compound & symmetry & case & expt. & functional & calculated electronic band gap [eV] \\
\hline
Zn16S17 & C2 & - & - & HSE06 & 2.58 \\
Sr4Pb4FeAl3V4O24 & P-43m & - & - & r2SCAN & 1.39 \\
Be5Si3P6Te2 & I-43m & - & - & HSE06 & 1.71 \\
Cs2S6O19 & C2/c & without spin polarization & - & r2SCAN+rVV10 & 5.47 \\
Sc2Hf3P6 & C2/m & - & - & r2SCAN & 0.00 \\
TlGaO2 & P41212 & - & - & r2SCANh & 3.61 \\
Tl2Si2O7 & C2/m & - & - & G0W0 with spin-orbit coupling & 3.15 \\
As2S3 & Pmn2_1 & - & As2S3 (phase not stated): band gap = 2.6 eV & G0W0 with spin-orbit coupling & 3.22 \\
CdSe3I2 & P-3 & - & - & HSE06 & 2.34 \\
Ac2Se3 & Pnma & - & - & HSE06 & 1.72 \\
Tl2WO6 & Pbcn & - & - & HSE06 & 2.82 \\
Hf4ReMnIr2 & R-3m & - & - & r2SCAN & 0.00 \\